crystal; space group; system; functional; remark; result
(101) face of alpha-cristobalite SiO2 carrying 4.9 hydroxyls per square nanometre as single silanols; -; "C atom (in C2H7NOSb; bonded to 3 H and N; C-N 1.47 Å) of the adsorbed product of the step O-Sb(NMe2)2* + H2O → O-Sb(NMe2)(OH)* + HNMe2 (earlier: Sb(NMe2)3 binds at O-H and loses NMe2 as HNMe2), coverage 0.61 per nm²"; r2SCAN on r2SCAN+rVV10 geometries; "the product may have lower forms; less sure, as electrons probably drifted into a level that the hole pulls down"; "Bader charge of C with the core hole (hole charge included) -0.79 e; screening electrons gained by the adsorbate with the core hole (Bader count, which overstates charge transfer) 0.10"
Si2Cl6 adsorbed on Si-terminated CoSi2(111) precovered with 5.4 CH2CHCH2 per nm²; -; 1.12 nm² cell; RPBE//rev-vdW-DF2; "the same calculation in rev-vdW-DF2 missed its lab check on clean surfaces; the surface itself rearranges"; "Ead (negative = bound) 0.44 eV; change in adsorbate binding energy from the clean surface (positive = weakened, negative = strengthened) 0.06 eV"
iridium (100) substrate carrying an adsorbed layer of atomic hydrogen; -; 1.19 nm² cell; harmonic free energies on r2SCAN+rVV10//rev-vdW-DF2; rough, and ignores reactions; "equilibrium areal density of the adsorbate at 200 °C and a H2 pressure of 10 Pa 13.4 per nm²; equilibrium areal density of the adsorbate at 300 °C and a H2 pressure of 10 Pa 13.4 per nm²; equilibrium areal density of the adsorbate at 400 °C and a H2 pressure of 10 Pa 13.4 per nm²"
rutile germania; P4_2/mnm, no. 136; nitrogen–nitrogen complex (N_O–N_O), charge +1, spin 1/2, about C1 symmetry, nucleus: Ge with 5 O at 1.84 to 1.93 Å and 1 N at 1.93 Å, 1.93 Å from the atom with the most spin; PBEsol on HSE06 geometries; "this charge is never the stable one; the isotropic part lacks core polarization"; "⁷³Ge isotropic HF parameter a 14.1 MHz; b(⁷³Ge) (hyperfine tensor with A∥ = a + 2b) 0.29 MHz"
second transition state for Si–N bond cleavage by aqueous F⁻ in the SiCN cluster model SiF3-N(CH3)SiH3; -; "3 further explicit waters, etchant at 1 mol/L, associative path; at this point: Si-O forms"; B3LYP-D4/C-PCM; -; "d(Si–N) for the bond to the leaving group 1.758 Å; absolute value of the imaginary frequency 90 1/cm; forming Si–O bond distance 2.608 Å; entering group–reaction centre–leaving group angle 81 deg"
hydroxylated α-Al2O3(0001) surface with 15.3 bridging OH groups per nm²; -; "band of the O-H stretch of hydrogen-bonded OH bonded to two Al (the lower in wavenumber of 2 such; one mode per cell) at the reacting site after the step O-SiMe3* + AlMe3 → O-AlMe2* + SiMe4 (earlier: SiMe3(NMe2) binds at O-H and loses NMe2 as HNMe2), 1.4 nm² cell"; rev-vdW-DF2; the product may have lower forms; average bond length for the stretching mode 0.979 Å
cleavage reaction N2H4(a) → 2 NH2(a) on the CH2CHCH2-covered Ru(0001) facet (2.9 CH2CHCH2 per square nanometre); -; 1.02 nm² cell; rev-vdW-DF2; -; "N···N distance in the TS, breaking bond 1.81 Å; rigid-slab imaginary frequency at the first-order saddle point, given as a positive number 451 1/cm; q_ads(TS), net Bader charge -0.11 e; zero-point energy correction to the forward activation energy -0.08 eV"
oxidation of the Ge–H bond in the Ge cluster model Ge(GeH3)(OH)2-H by H2O2 in aqueous solution; -; 3 further explicit waters, etchant at 1 mol/L, multistep oxidation; PBE0-D3(BJ)/SMD//B3LYP-D4; this method missed its lab check; "ΔG of the reactant complex vs. separated reactants (25 °C) 13.3 kJ mol⁻¹; Gibbs free energy of the intermediate (adduct) relative to the separated reactants at 25 °C 82.1 kJ mol⁻¹; free energy of the second transition state (formation of the H-O bond with cleavage of the Ge-H and O-O bonds) with respect to the isolated reactants at 25 °C 132.6 kJ mol⁻¹; Gibbs free energy of the product complex relative to the separated reactants at 25 °C -361.7 kJ mol⁻¹"
unsupported (001) nanosheet comprising 6 cationic layers of m-ZrO2 (P21/c); -; 2×1 cell, bare, doped with 1 Sn for Zr per 54 Å² cell, dopants in the second cation layer; r2SCAN+rVV10; not checked against measurements; "average bond-vector distortion on doping, cation layer 1 counted from the dopant side 0.16 Å; average bond-vector distortion on doping, cation layer 2 counted from the dopant side 0.16 Å; average bond-vector distortion on doping, cation layer 3 counted from the dopant side 0.05 Å; average bond-vector distortion on doping, cation layer 4 counted from the dopant side 0.02 Å; average bond-vector distortion on doping, cation layer 5 counted from the dopant side 0.01 Å; average bond-vector distortion on doping, cation layer 6 counted from the dopant side 0.00 Å"
host nitrogen atom close to the Si4O5N2/Si(001) interface; -; 0.1 Å into the amorphous Si4O5N2 from interface 2, total charge +1, reaction: H in a bond of the channel → H on the interface's N; HISS + transition-state theory with a kT/h prefactor; "one path at one site in one model; the reactants have a lower arrangement; not checked against measurements"; "base-10 logarithm of the zero-point-corrected forward rate in s⁻¹ at 125 °C -6.9; base-10 logarithm of the zero-point-corrected forward rate in s⁻¹ at 400 °C 1.4"
HF-assisted aqueous H2O2 oxidation of Si-H in the SiH(SiH3)2-H model cluster of silicon; -; 3 further explicit waters, etchant at 1 mol/L, its parts already together, one-step oxidation; DLPNO-CCSD(T)/CBS//B3LYP-D4 plus ωB97M-V/SMD solvation; this method missed its lab check; free energy barrier from the separated reactants at 25 °C for forming Si–O and H–O bonds and breaking Si–H and O–O bonds with transfer of 4 H 145.8 kJ mol⁻¹
second transition state in the aqueous cleavage of the Si-O bond of Si(OH)3-OH by OH⁻ with N(CH3)4⁺; -; "3 further explicit waters, etchant at 1 mol/L, its parts already together, associative path; at this point: Si-O breaks"; ωB97M-V/SMD//B3LYP-D4; -; "Wiberg index of the scissile Si–O bond to the leaving group 0.21; charge of the central Si in Knizia's intrinsic atomic orbital scheme 1.89 e; IAO charge q(O) of the leaving atom -0.90 e"
the reaction WO2Cl2* → WOCl2* + O* on Si-terminated tetragonal WSi2(112) precovered with 12.1 O per nm²; -; 1.24 nm² cell; harmonic transition-state theory on optB88-vdW//rev-vdW-DF2; "the same calculation in rev-vdW-DF2 missed its lab check on clean surfaces' barriers; the surface itself rearranges; the layer rearranges into a higher form than its reference, and a lower one may exist; an adsorbed state may be short-lived; it may split as it lands; the barrier may be far too high, as the path may not begin at the reactant's lowest pose; may include a further rebuilding of the surface; only an estimate, as no saddle converged; may be too fast, as any rise to the separated fragments isn't counted"; "log₁₀ of the forward rate constant kf (s⁻¹) at 200 °C 9.9; log₁₀ of the forward rate constant kf (s⁻¹) at 300 °C 10.4; log₁₀ of the forward rate constant kf (s⁻¹) at 400 °C 10.7"
ScF3(100) (5-fold-coordinated site); -; ligand transfer F* + GeCl4 → Cl* + GeFCl3, which hands Cl to a top Sc atom (originally bonded to 5 F), 1.62 nm² cell; rev-vdW-DF2//r2SCAN+rVV10; r2SCAN+rVV10 missed its lab check on barriers; "Ea from the adsorbed state 0.42 eV; saddle-point energy relative to the separated reactants -0.03 eV; barrier for the reverse step, starting from the adsorbed products 0.19 eV; overall activation barrier including product desorption (maximum energy increase from any state to a subsequent one) 0.70 eV"
Ti-substituted Pca2₁ Hf0.75Zr0.25O2, 3.12% of cation sites; -; stress-free, one quasi-random Hf23Zr8TiO64 cell, single domain, axis 1 the long one and 3 along the polarization as counted from fluorite; r2SCAN; not checked against measurements; "e33 piezoelectric coefficient -1.52 C/m²; e31 piezoelectric coefficient -2.37 C/m²; e32 piezoelectric coefficient -1.81 C/m²; e15 piezoelectric coefficient -0.42 C/m²; e24 piezoelectric coefficient 0.64 C/m²"
amorphous InGaZnO4 of low density (5.53 g/cm³); -; "Zn atom (bonded to 4 O; to 5 O without the defect; 3.27 Å from the defect) at an O vacancy with one H 2.6 Å away (charge -1; as H on metal; the missing O was bonded to 2 In and 1 Zn; the metals nearest to the vacant site are In at 1.5 Å, In at 1.9 Å, Zn at 3.3 Å, Zn at 3.4 Å and Zn at 3.5 Å)"; HSE06 on r2SCAN geometries; "such values missed their lab check; a learned potential made the glass; the structure isn't a minimum in HSE06; metals trap two of the electrons, and in HSE06 such forms are almost never as stable as charge +1; the sign means little, as η is near 1"; ⁶⁷Zn C_Q -31.3 MHz
hydroxylated m-ZrO2(-111) with 4.5 bridging OH/nm²; -; "band of the bend of OH bonded to two Zr (the lower in wavenumber of 2 such; one mode per cell) at the reacting site before the step O-HfCl3* + H2O → O-HfCl2(OH)* + HCl (earlier: HfCl4 binds at O-H and loses Cl as HCl), 1.3 nm² cell"; rev-vdW-DF2; not checked against measurements; IR band intensity per simulation cell (electric field along the surface normal) 45 km/mol
anatase TiO2; I41/amd; Co on Ti's site, charge 0, spin 1/2, about C2v symmetry, nucleus: Co with 6 O at 1.77 to 1.92 Å, part of the defect and with the most spin; HSE06; "transition-metal guests' couplings missed their lab check; a lower, rearranged state exists; the orbital term is left out, and may be large"; "A_iso(⁵⁹Co) -119 MHz; anisotropic ⁵⁹Co hyperfine parameter b (A∥ = a + 2b) -182 MHz"
an O vacancy with added 2 H near the interface of SiO2 on relaxed Si0.5Ge0.5(001); -; 0.0 Å into the amorphous SiO2 from interface 1; HISS; "one site in one model; shallow levels aren't counted"; stable charge state across the Si0.5Ge0.5 band gap 0.00 e
volume diffusion of N in fcc Au; -; -; r2SCAN; this method missed its lab check; "substitutional nitrogen energy relative to the most stable nitrogen state there 0.34 eV; interstitial nitrogen energy relative to the most stable nitrogen state there 0.00 eV"
am-Ga2O3; -; "Ga atom (bonded to 5 O; 3.75 Å from the defect) at an O vacancy holding one H (charge -1; as H on metal; the missing O was bonded to 3 Ga; nearest metals Ga at 2.0 Å, Ga at 2.0 Å, Ga at 2.6 Å, Ga at 2.7 Å and Ga at 3.0 Å)"; r2SCAN; "not checked against measurements; a learned potential made the glass; metals trap two of the electrons; without the cell's charged background, about 0.2 eV higher per unit of positive charge; with the core hole its sign may differ"; "initial-state ΔBE(Ga 1s) vs. the Ga mean in the defect-free film 0.07 eV; Ga 1s BE shift (initial state only, same atom, defective minus pristine) 0.03 eV"
amorphous In-Zn oxide (In:Zn = 2:1); -; "O atom (bonded to 3 In and 1 Zn; 3.55 Å from the defect) at interstitial H (charge -1; as H on metal; nearest metals In at 1.9 Å, In at 2.0 Å, Zn at 2.9 Å, In at 3.1 Å and In at 3.1 Å)"; HSE06 on r2SCAN geometries; "such values missed their lab check; a learned potential made the glass; usually not the lowest form at this charge"; ¹⁷O quadrupole coupling C_Q (eQV_zz/h) -2.01 MHz
wurtzite aluminum nitride; -; yttrium–oxygen complex (Y_Al–O_N), charge 0, spin 1/2, about C1 symmetry, nucleus: O with 3 Al at 1.83 to 2.01 Å and 1 Y at 2.22 Å, part of the defect, 2.01 Å from the atom with the most spin; HSE06; this charge is never the stable one; "a_iso(¹⁷O) -90.8 MHz; A_dip(¹⁷O) (A∥ = A_iso + 2A_dip) -8.00 MHz; electric quadrupole interaction constant eQV_zz/h of O-17 2.65 MHz; η 0.56; local spin population from Voronoi analysis 0.080 electrons; Ns↑ − Ns↓ in the atom's PAW sphere 0.009 electrons"
hexagonal lanthana; P-3m1, no. 164; erbium substituting for lanthanum; HSE06; "r2SCAN misplaces the host's 4f levels; the host's gap may be too narrow; the carriers may be the host's own"; (0/1-) acceptor level below the conduction band 0.29 eV